Relaxed structures from a DFT study of As on Se's site in free-standing monolayer 1T-SnSe2

They can include metastable forms and reference structures, such as a clean host or a free molecule. Learned potentials proposed many of the starting structures, and made any amorphous part.

A slab (AsSe71Sn36, charge +1), relaxed in rev-vdW-DF2:
108
Lattice="23.0873 0 0 -11.5437 19.9942 0 0 0 19" pbc="T T F"
Se 0.137 4.564 7.617
Se 20.991 0.831 7.737
Se 4.081 4.547 7.745
Se 1.965 1.104 7.938
Se 19.092 4.509 7.857
Se 1.949 7.801 7.95
Se 5.792 1.068 8.018
Se 7.78 4.434 7.995
Se 15.376 4.418 8.024
Se -1.941 7.791 8.007
Se 5.84 7.833 7.973
Se 9.647 7.789 8.03
Se 13.464 7.786 8.027
Se 17.294 7.8 7.997
Se 9.648 1.088 8.079
Se 13.47 1.076 8.109
Se 17.296 1.071 8.1
Se 11.572 4.423 8.055
Se -3.84 11.109 8.069
Se 0.001 11.091 8.078
Se 3.856 11.107 8.078
Se 7.711 11.129 8.077
Se 11.548 11.125 8.076
Se 15.388 11.128 8.062
Se -5.766 14.441 8.095
Se -1.915 14.42 8.112
Se 1.928 14.419 8.13
Se 5.755 14.421 8.125
Se 9.635 14.453 8.124
Se 13.448 14.472 8.121
Se -7.709 17.744 8.087
Se -3.838 17.73 8.087
Se 0.011 17.744 8.12
Se 3.845 17.727 8.135
Se 7.671 17.679 8.097
Se 11.543 17.856 8.223
Sn 21.222 3.222 8.549
Sn 2.225 3.393 9.116
Sn 0.026 6.69 9.49
Sn 3.919 6.691 9.484
Sn 5.875 3.303 9.553
Sn 17.257 3.314 9.621
Sn 7.732 6.664 9.598
Sn 11.551 6.66 9.642
Sn 15.365 6.668 9.603
Sn 19.189 6.693 9.574
Sn -5.782 10.013 9.645
Sn 7.679 19.887 9.642
Sn -7.694 19.975 9.641
Sn 9.656 3.317 9.659
Sn 13.463 3.312 9.676
Sn -1.924 10.01 9.668
Sn 1.94 9.998 9.652
Sn 5.794 9.995 9.656
Sn 9.636 9.998 9.665
Sn 13.466 10.004 9.656
Sn -7.7 13.336 9.692
Sn -3.852 13.331 9.699
Sn 0.003 13.317 9.719
Sn 3.853 13.31 9.727
Sn 7.699 13.312 9.716
Sn 11.55 13.332 9.72
Sn -1.923 16.645 9.714
Sn 1.92 16.637 9.74
Sn 5.758 16.62 9.744
Sn 9.617 16.634 9.747
Sn -5.772 16.661 9.698
Sn -3.833 19.97 9.664
Sn 0 19.967 9.711
Sn 3.827 19.958 9.733
Sn -9.621 16.673 9.755
Sn 23.06 0.026 9.884
Se 1.814 5.283 10.951
Se 3.797 2.321 11.07
Se 5.746 5.528 11.131
Se 7.696 2.242 11.244
As -1.691 3.216 11.198
Se 9.614 5.548 11.236
Se 17.319 5.542 11.174
Se 13.484 5.55 11.241
Se -3.837 8.841 11.233
Se 0.015 8.793 11.213
Se 3.83 8.778 11.208
Se 7.699 8.849 11.24
Se 15.407 8.86 11.233
Se 11.553 2.217 11.293
Se 15.414 2.244 11.297
Se -1.944 5.653 11.301
Se 11.557 8.868 11.254
Se 5.758 12.149 11.31
Se -5.758 12.185 11.285
Se -1.926 12.182 11.301
Se 1.925 12.161 11.307
Se 9.631 12.182 11.303
Se 13.479 12.19 11.293
Se -7.683 15.537 11.31
Se -3.852 15.542 11.309
Se -0.007 15.529 11.33
Se 3.84 15.523 11.348
Se 7.687 15.502 11.335
Se 11.542 15.544 11.349
Se -5.77 18.913 11.267
Se -1.926 18.878 11.302
Se 1.906 18.867 11.336
Se 5.776 18.898 11.318
Se 19.177 2.233 11.375
Se 9.419 18.788 11.383
Se -9.476 18.869 11.369

A slab (AsSe71Sn36, net moment 1 μB), relaxed in rev-vdW-DF2:
108
Lattice="23.0873 0 0 -11.5437 19.9942 0 0 0 19" pbc="T T F"
Se 21.123 1.061 7.846
Se 0.012 4.51 7.807
Se 1.959 1.079 7.898
Se 17.305 1.107 7.947
Se 19.241 4.439 7.915
Se -1.935 7.795 7.912
Se 1.945 7.794 7.911
Se -0.001 11.123 7.924
Se 3.857 11.114 7.937
Se 1.921 14.45 7.943
Se 5.776 14.44 7.95
Se 3.844 17.773 7.95
Se 7.698 17.752 7.946
Se 5.771 1.11 7.989
Se 9.611 1.113 7.99
Se 13.461 1.114 7.973
Se 3.835 4.432 7.964
Se 7.686 4.441 7.985
Se 11.542 4.442 7.983
Se 15.397 4.442 7.963
Se 5.782 7.767 7.96
Se 9.623 7.769 7.984
Se 13.47 7.77 7.98
Se 17.311 7.77 7.951
Se -3.859 11.118 7.95
Se 7.706 11.104 7.966
Se 11.548 11.105 7.986
Se 15.386 11.108 7.975
Se -5.78 14.449 7.978
Se 9.633 14.439 7.977
Se 13.46 14.446 7.99
Se -1.934 14.453 7.955
Se -7.7 17.768 7.987
Se -3.858 17.78 7.982
Se -0.009 17.782 7.965
Se 11.544 17.797 8
Sn -1.868 3.311 9.406
Sn 1.865 3.333 9.49
Sn 17.335 3.32 9.546
Sn -3.829 6.661 9.528
Sn 0.007 6.668 9.484
Sn 3.837 6.671 9.549
Sn -1.919 10.004 9.527
Sn 1.923 10.003 9.522
Sn -0.001 13.334 9.538
Sn 3.848 13.332 9.54
Sn 7.712 19.989 9.527
Sn -0.018 0.04 9.554
Sn 3.817 0.011 9.577
Sn 7.683 0.001 9.596
Sn 11.54 -0.001 9.578
Sn 5.754 3.328 9.585
Sn 9.615 3.33 9.586
Sn 13.474 3.328 9.574
Sn 7.691 6.661 9.583
Sn 11.546 6.662 9.587
Sn 15.402 6.658 9.571
Sn -5.765 9.995 9.558
Sn 5.769 9.999 9.552
Sn 9.621 9.994 9.581
Sn 13.47 9.993 9.584
Sn -7.695 13.33 9.579
Sn -3.85 13.335 9.561
Sn 7.694 13.329 9.562
Sn 11.544 13.33 9.591
Sn -9.623 16.669 9.599
Sn -5.781 16.67 9.591
Sn -1.93 16.666 9.571
Sn 1.923 16.664 9.552
Sn 5.773 16.663 9.551
Sn 9.614 16.663 9.582
Sn 3.851 19.989 9.559
Se 19.296 2.217 11.116
Se -1.889 5.531 11.09
Se 17.349 5.542 11.143
Se 1.909 5.587 11.116
Se -3.832 8.874 11.141
Se -0.001 8.882 11.107
Se 3.843 8.898 11.14
Se -1.92 12.216 11.142
Se 1.923 12.218 11.133
Se 3.847 15.549 11.147
Se 5.779 18.889 11.142
As 0.009 2.22 11.151
Se 3.822 2.222 11.175
Se 7.69 2.23 11.193
Se 11.551 2.22 11.183
Se 15.414 2.222 11.165
Se 13.481 5.547 11.176
Se 5.753 5.558 11.169
Se 9.62 5.551 11.184
Se 7.687 8.888 11.171
Se 11.547 8.882 11.185
Se 15.407 8.879 11.169
Se -5.762 12.208 11.169
Se 5.763 12.217 11.152
Se 9.612 12.214 11.177
Se 13.474 12.212 11.184
Se -7.695 15.536 11.191
Se -3.847 15.548 11.173
Se 0.002 15.547 11.152
Se 7.683 15.535 11.162
Se 11.537 15.549 11.189
Se -9.605 18.873 11.193
Se -5.786 18.891 11.185
Se -1.923 18.882 11.181
Se 1.927 18.881 11.163
Se 9.58 18.862 11.163

A slab (AsSe71Sn36, charge -1), relaxed in rev-vdW-DF2:
108
Lattice="23.0873 0 0 -11.5437 19.9942 0 0 0 19" pbc="T T F"
Se 1.972 1.083 7.853
Se 5.783 1.113 7.907
Se 9.62 1.11 7.895
Se 13.466 1.11 7.893
Se 17.305 1.113 7.905
Se 21.116 1.084 7.852
Se 7.679 4.443 7.915
Se 11.543 4.442 7.899
Se 15.408 4.443 7.913
Se -0.001 4.498 7.853
Se -1.931 7.784 7.906
Se 1.931 7.783 7.906
Se 5.763 7.761 7.914
Se 9.614 7.772 7.903
Se 13.473 7.772 7.903
Se 17.324 7.762 7.913
Se -3.847 11.11 7.893
Se 0 11.11 7.888
Se 3.847 11.109 7.893
Se 7.694 11.109 7.899
Se 11.544 11.114 7.903
Se 15.393 11.109 7.899
Se -5.771 14.44 7.894
Se -1.924 14.441 7.885
Se 1.924 14.44 7.884
Se 5.771 14.44 7.893
Se 9.628 14.455 7.913
Se 13.459 14.455 7.914
Se -7.692 17.763 7.907
Se -3.846 17.772 7.889
Se 0 17.773 7.885
Se 3.846 17.772 7.887
Se 7.693 17.762 7.905
Se 3.807 4.42 7.96
Se 19.279 4.421 7.958
Se 11.544 17.819 7.958
Sn 3.826 0.013 9.499
Sn 7.689 0.001 9.497
Sn 11.544 0.001 9.488
Sn 15.399 0.001 9.494
Sn 19.262 0.013 9.497
Sn 0.001 0.072 9.527
Sn -1.863 3.297 9.529
Sn 1.862 3.297 9.529
Sn 5.755 3.318 9.533
Sn 9.615 3.329 9.498
Sn 13.472 3.329 9.496
Sn 17.332 3.319 9.53
Sn 0 6.639 9.499
Sn -3.828 6.657 9.53
Sn 3.827 6.657 9.532
Sn 7.686 6.659 9.511
Sn 11.544 6.664 9.496
Sn 15.401 6.659 9.509
Sn -5.766 9.995 9.496
Sn -1.921 9.99 9.495
Sn 1.921 9.99 9.495
Sn 5.766 9.995 9.496
Sn 9.619 9.998 9.496
Sn 13.468 9.998 9.496
Sn -7.695 13.336 9.497
Sn -3.849 13.329 9.488
Sn 0 13.327 9.48
Sn 3.849 13.329 9.487
Sn 7.695 13.336 9.496
Sn 11.544 13.341 9.51
Sn -9.616 16.684 9.531
Sn -5.776 16.668 9.496
Sn -1.926 16.663 9.481
Sn 1.927 16.664 9.48
Sn 5.776 16.668 9.494
Sn 9.616 16.684 9.53
As 0 2.221 11.148
Se 3.888 2.196 11.13
Se 7.718 2.224 11.105
Se 11.544 2.22 11.092
Se 15.37 2.224 11.103
Se 19.199 2.197 11.128
Se -1.923 5.601 11.129
Se 1.922 5.602 11.13
Se 5.775 5.557 11.12
Se 9.625 5.554 11.097
Se 13.462 5.554 11.096
Se 17.312 5.556 11.118
Se -3.861 8.904 11.103
Se 0 8.893 11.089
Se 3.861 8.904 11.103
Se 7.699 8.892 11.097
Se 11.544 8.887 11.095
Se 15.389 8.891 11.096
Se -5.77 12.22 11.091
Se -1.924 12.224 11.084
Se 1.924 12.224 11.084
Se 5.77 12.22 11.091
Se 9.617 12.214 11.097
Se 13.47 12.214 11.097
Se -7.688 15.531 11.104
Se -3.843 15.549 11.085
Se 3.844 15.549 11.084
Se 7.687 15.532 11.102
Se 11.543 15.547 11.118
Se 0 15.551 11.078
Se -9.578 18.862 11.129
Se -5.766 18.88 11.09
Se -1.919 18.881 11.085
Se 1.92 18.881 11.084
Se 5.767 18.881 11.088
Se 9.578 18.862 11.128
